{"compound": "BiSbTe3", "system": "sheet", "method": "AM05", "remark": "doubtful", "electron affinity [eV]": 4.19}
{"compound": "SiGe", "space_group": "P3m1", "system": "(11-20) surface, 6.0 Å film, hydrogen-capped", "method": "RPBE", "electron affinity [eV]": 3.02}
{"compound": "zinc oxide (ZnO)", "system": "(10-10)-cut slab, ≈11 Å thick, Zn → Cu substitution at the outermost Zn sites", "method": "WC", "remark": "doubtful", "work function [eV]": 6.25}
{"compound": "demicheleite-(Cl) (bismuth sulfochloride)", "space_group": "Pnma, #62", "system": "Va(Cl)^0, relative to the pure elements, supercell of 24 atoms", "method": "PBE+D3(BJ)", "formation energy [eV]": 2.81}